{"compound": "WO3 (tungsten trioxide)", "space_group": "No. 113", "method": "DD-RSH-CAM", "calculated lowest direct bandgap [eV]": 3.059, "observed": "WO3 (P21/c): smallest direct gap 3.5 eV (direct optical gap, photoelectrochemical)"}
{"compound": "Ag3HfF7", "space_group": "No. 8", "system": "uniaxial strain ∥ [100]: +2.4%", "method": "DFT (PBEsol)", "remark": "doubtful", "hole effective mass mh* harmonically averaged over directions [m_e]": 7.012}